r2SCAN run on tetragonal Fe2 Ni3 Pd1 Pt2 (#99), neutral Ni-on-Pt antisite defect (NiPt), 32-atom cell, from the pure elements finished: formation energy = 0.23 eV
optB88-vdW+U run on rhombohedral S3 Se4 Zn7 (#160) finished: calculated maximum gap around the Fermi energy = 1.669 eV, calculated E_LUMO − E_HOMO = 1.669 eV